Simulation summary

## gas-phase dissociative ionization e⁻ + MoCp(CO)2(NO) → Mo(CO)2(NO) + Cp⁺ + 2 e⁻
r2SCAN-D4//ωB97X-D3(BJ) results
remark: not checked against measurements; the double hybrid and the other functionals disagree
Eth (thermochemical, 0 K): 13.01 eV

## the Σ59 (553)[1-10] symmetric tilt grain boundary in bcc Mo
r2SCAN + Landauer transport results
remark: this method missed its lab check; may not be converged
area-specific resistance: 0.950 fΩ m²
average reflection probability R: 53.3 %
Landauer conductance per unit cross-sectional area: 0.5613 ×10¹⁵ S/m²

## amorphous oxide with a metal composition of In:Ga:Zn = 1:3:6, O atom (of a hydroxyl; neighbours Zn at 1.95 Å (which has 4 O), Zn at 2.00 Å (4 O), Zn at 2.33 Å (5 O); H at 0.976 Å; 0.98 Å from the defect) at interstitial H (charge -1; as a hydroxyl; nearest metals Zn at 2.3 Å, Zn at 2.4 Å, Ga at 2.4 Å, Zn at 2.7 Å and Zn at 2.9 Å)
r2SCAN meta-GGA results
remark: such values missed their lab check; a learned potential made the glass; metals trap two of the electrons, and in HSE06 such forms are almost never as stable as charge +1
¹⁷O quadrupolar coupling constant C_Q: -5.36 MHz
EFG asymmetry parameter η: 0.22

## monoclinic ZrO₂, H at an interstitial site neighboring F at an interstitial site (Hᵢ–Fᵢ), charge -1, spin 1/2, about C1 symmetry, nucleus: O with 4 Zr at 2.15 to 2.28 Å, 2.17 Å from the atom with the most spin
r2SCAN on HSE06 geometries results
remark: this charge is never the stable one
e²qQ/h for ¹⁷O: 0.35 MHz
Voronoi spin population of the atom: 0.063 electrons